Q: What does r²SCAN+U give for a neutral O vacancy in YMoO3 (space group Pnma) (O-rich)?
A: The defect formation enthalpy ΔH$_{f}$ is 5.72 eV.

Task: estimate the DFT (r2SCAN) result for CaHfO3 (space group R-3).
Answer: mean atomic volume 13.5 Å3/atom

Task: estimate the r²SCAN+rVV10 result for Lu$_{5}$NiPb$_{3}$ (space group P6$_{3}$/mcm).
Answer: E$_{form}$ -0.57 eV/atom

Task: estimate the DFT (r2SCAN) result for 1:2 ordered perovskite Ba$_{3}$NiNb$_{2}$O$_{9}$.
Answer: incompressibility 150 GPa